r2SCAN+U gives Sr6Mn3RuO14 (Amm2) a volume of 12.5 Å³ per atom. DFT-r2SCAN gives orthorhombic ScCo2Zn (Cmcm) an elastic constant (C11) of 216 GPa, an elastic constant (C12) of 60.0 GPa, an elastic constant (C13) of 65.5 GPa, an elastic constant (C22) of 159 GPa, an elastic constant (C23) of 75.7 GPa and an elastic constant (C33) of 246 GPa. DFT-r2SCAN predicts that Y2AsS (R-3m) has a colour CIELAB (L*) of 47, a colour CIELAB (a*) of -6, a colour CIELAB (b*) of -16 and a colour CIELAB (C*) of 17. DFT-r2SCAN predicts that rhombohedral CaIr3Sn7 (R-3c) has a states at the Fermi level per eV per atom of its element (Ca 3d) of 0.14, a states at the Fermi level per eV per atom of its element (Ir 5d) of 0.19, a states at the Fermi level per eV per atom of its element (Sn 5s) of 0.038 and a states at the Fermi level per eV per atom of its element (Sn 5p) of 0.19. r2SCAN+rVV10 gives orthorhombic Ba2HfSeS3 (Immm) a shear modulus of 30.8 GPa, a Young's modulus of 79.0 GPa, a Poisson ratio of 0.28, a density of 5.25 g/cm³, a hydrostatic bulk modulus of 60.8 GPa and a universal anisotropy index of 0.71. DFT-r2SCAN gives rhombohedral CaAg3Sn3 (R-3) an absorption of a small sphere in water (400 to 700 nm) of 13 μm²/μm³ and an absorption of a small sphere in water (700 to 1350 nm) of 3.8 μm²/μm³. DFT-r2SCAN gives hexagonal DyAl3C3 (P63/mmc) (remark: 4f levels left out) an energy above hull of 0.0 meV/atom and a density of 5.31 g/cm³. DFT-r2SCAN predicts that triclinic Ba5Sr4Ca3 (P-1) has a magnetisation of 0.009 T and a spin polarisation at Fermi level of -4 %. r2SCAN+rVV10 predicts that hexagonal La2Tc2Cl (P63/mmc) has a mean Bader charge (La) of 1.37 e, a mean Bader charge (Tc) of -0.94 e and a mean Bader charge (Cl) of -0.87 e. DFT-r2SCAN predicts that tetragonal Ba2MgRh4Sn3 (P-4m2) has an electrons per atom (filled shells, Sn 5p) of 2.9 and a band centre from the Fermi level (filled shells, Sn 5p) of -2.90 eV. DFT-HSE06 predicts that monoclinic Rb2CeCu3F12 (Cm) has a calculated band gap of 3.18 eV. DFT-r2SCAN predicts that monoclinic PdSnP (P21/c) has a states at the Fermi level of 0.14 per eV per atom. DFT-r2SCAN predicts that triclinic Ti2O(PO4)2·2H2O (P-1) has a calculated band gap of 3.23 eV. r2SCAN+SOC predicts that rhombohedral K2PtTe3O12 (R-3m) has a r2SCAN gap with the coupling of 1.56 eV. DFT-r2SCAN predicts that tetragonal Ir2TiAl (I4/mmm) has a nearest neighbours (Ir–Al) of 2.66 Å and a nearest neighbours (Ir–Ti) of 2.66 Å. DFT-HSE06 gives CsRb2Ag3Sb2 (R-3m) a calculated least direct gap of 1.85 eV, a calculated band gap with spin-orbit coupling of 1.64 eV and a calculated least direct gap with spin-orbit coupling of 1.75 eV.